Simulation summary

hexagonal Al$_{2}$NiPtTi$_{2}$ (P$\bar{6}$m2, No. 187); LAK; D(E) averaged from about 0.2 eV below to about 0.2 eV above E$_{F}$: 0.721 states/eV per atom
tetragonal Zn$_{6}$MoZr (P4/mmm, No. 123); BEEF-vdW; D(E) averaged from about 0.2 eV below to about 0.2 eV above E$_{F}$: 0.730 states/eV per atom